Calculated properties

- NiTaO4 in I-4m2: HSE06 (remark: doubtful: a missing or small moment may come from starting with too little spin, or none) electronic density of states near the Fermi level (within about 0.4 eV) 0.133 states/eV per atom
- TaNbNi4Al6 in I4/mmm: r2SCAN electronic density of states near the Fermi level (within about 0.4 eV) 0.406 states/eV per atom
- BaTiRhP2 in F222: r2SCAN electronic density of states near the Fermi level (within about 0.4 eV) 0.430 states/eV per atom
- orthorhombic Sn3InAg2 in Fmm2: r²SCAN-L electronic density of states near the Fermi level (within about 0.4 eV) 0.415 states/eV per atom
- monoclinic Ti2PS2 in C2/m: r²SCAN+rVV10 electronic density of states near the Fermi level (within about 0.4 eV) 0.424 states/eV per atom
- trigonal ordered TiS0.4Se1.2Te0.4 in P3m1, (0001) biaxial strain, ε∥ = +2%, ε⊥ = 0: r²SCAN+SOC electronic density of states near the Fermi level (within about 0.4 eV) 0.409 states/eV per atom
- monoclinic Pd3Pt6ScY2 in C2/m, ε_biax = -0.75% in the (010) plane: r2SCAN electronic density of states near the Fermi level (within about 0.4 eV) 0.645 states/eV per atom, strain energy Es 1.786 meV atom⁻¹, mean biaxial stress (tension positive) -2.342 GPa
- orthorhombic PtNi3Co2Fe2 in Fmmm: MVS electronic density of states near the Fermi level (within about 0.4 eV) 0.691 states/eV per atom, spin polarization near EF -63.76 %, largest atomic spin magnetic moment 3.064 Bohr magnetons
- Nb3CuAu2Zn6 in Cmmm, -3.6% uniaxial strain along [010], other dimensions held: vdW-DF2 electronic density of states near the Fermi level (within about 0.4 eV) 0.457 states/eV per atom, σ (uniaxial, tension positive) -4.975 GPa
- tetragonal PbRh4Y4Si3 in I4mm: r²SCAN+SOC electronic density of states near the Fermi level (within about 0.4 eV) 0.652 states/eV per atom, mixing enthalpy with respect to P4/nmm YRhSi and P4/nmm YRhPb 45.00 meV atom⁻¹
- monoclinic TiGe3Te8 in P2: HSE06 electronic density of states near the Fermi level (within about 0.4 eV) 0.256 states/eV per atom
- hexagonal NiPdAs in P-62m: TM electronic density of states near the Fermi level (within about 0.4 eV) 0.542 states/eV per atom